TaTi2C3 (P-3m1), (11-20) surface, 9.2 Å film by HSE06 hybrid DFT → WF 3.9 eV
NiSn(10-11) slab (P6/mmm), 11.4 Å film by SG4 → WF 4.4 eV
NbMo₂Se₄Te₂, W(Mo) (next to 6 Se) in a sheet, 1 in 6 by N12 (remark: doubtful: the cells may differ in a second way, such as a distortion that only some of them made, so their differences needn't come from the stated change) → WF 4.9 eV
In3Sb2 (P-3m1), (10-10) surface, 8.5 Å film by r2SCAN+SOC (remark: doubtful) → WF 4.4 eV
iridium trifluoride(10-10) slab (R-3c), 4.3 Å film by r2SCAN meta-GGA (remark: doubtful) → WF 7.4 eV
TiAu₃Zn₂(110) slab (P4/mmm), 8.6 Å film by r2SCAN+D3(BJ)-ATM → WF 4.5 eV
Ru₄Ni(001) slab (Immm), 13.1 Å film by DFT (PBEsol) → WF 4.6 eV
MgSc₃Ir₂(110) slab (P4/mmm), 4.4 Å film by r2SCAN meta-GGA → WF 3.5 eV
BaAu₂GaAl(100) slab (I-4m2), 8.9 Å film by HSE06 hybrid DFT → WF 3.3 eV
Ta₂Al, thin (101)-oriented layer, about 10 Å thick, with Co for the outermost Al by HSE06 hybrid DFT → WF 4.3 eV
Hf₂CoCuGe₂(11-20) slab (P3m1), 6.1 Å film by r2SCAN meta-GGA → WF 4.3 eV
TaSn₃S₄Se₄ (Pm), free-standing 2D crystal, 3 layers by N12 (remark: doubtful) → WF 5.2 eV